DFT results

[PBEsol] SrAl, (10-10) film, about 12 Å thick, with In for the outermost Al: density of states within about 0.2 eV of the Fermi level = 1.001 states/eV per atom
[r2SCAN] V2TiMoO8(010) surface (Cmm2, no. 35), 9.9-Å-thick slab: density of states within about 0.2 eV of the Fermi level = 0.183 states/eV per atom, spin polarisation near the Fermi level = 99.59 %, largest spin moment on one atom = 1.431 μB
[r2SCAN] Mg2ScCu(100) surface (I4/mmm, no. 139), 8.9-Å-thick slab: density of states within about 0.2 eV of the Fermi level = 0.730 states/eV per atom
[PBEsol] Ru2PtAg(11-20) surface (R3m, no. 160), 8.1-Å-thick slab: density of states within about 0.2 eV of the Fermi level = 1.083 states/eV per atom
[HSE03] TaCu(100) surface (P4/nmm, no. 129), 11.1-Å-thick slab: density of states within about 0.2 eV of the Fermi level = 0.670 states/eV per atom
[LDA] FeCo6Ga5(010) surface (Cmmm, no. 65), 12.1-Å-thick slab: density of states within about 0.2 eV of the Fermi level = 0.580 states/eV per atom, spin polarisation near the Fermi level = -12.48 %, largest spin moment on one atom = 2.526 μB
[r2SCAN] Rh3Pt7, slab cut parallel to the (100) plane, t_film ≈ 14 Å, surface ∥ parent {110}_cubic: density of states within about 0.2 eV of the Fermi level = 1.762 states/eV per atom
[HSE06] YCo2Zn (R3m), (11-20) surface, 6.0 Å film: density of states within about 0.2 eV of the Fermi level = 0.351 states/eV per atom, spin polarisation near the Fermi level = 14.31 %, largest spin moment on one atom = 2.034 μB